## Cu2ZrBr6 (Cm, #8)
HSE results
calculated E_g: 2.98 eV

## CsTl2BiF6 (Pmmm, #47)
HSE results
calculated E_g: 3.94 eV

## MgB8O6 (C2/m, #12)
r²SCAN results
calculated E_g: 1.58 eV

## Zr2ZnGa3Al2 (I4mm, #107)
r²SCAN results
crystallographic density D_x: 6.24 g/cm^3
energy above the convex hull of competing phases: 18 meV/atom
cohesive energy: 4.09 eV per atom
density of states at the Fermi energy: 0.21 per eV per atom

## K2LuZn3Ge3 (P3m1, #156)
GGA-PBEsol results
crystallographic density D_x: 5.10 g/cm^3
density of states at the Fermi energy: 0.29 per eV per atom

## NiP3 (Im-3)
r²SCAN results
formation enthalpy: -0.33 eV per atom
experiment: formation enthalpy -48 kcal/mol (298 K)

## Cd3PI3 (Pm, #6)
r2SCAN+rVV10 results
crystallographic density D_x: 5.02 g/cm^3
energy above the convex hull of competing phases: 12 meV/atom
cohesive energy: 2.20 eV per atom

## GeTe (Pnma, #62)
r2SCAN+rVV10 results
lightest in-plane hole effective mass: 0.16 m0
maximum-to-minimum intralayer m_h* ratio: 1.3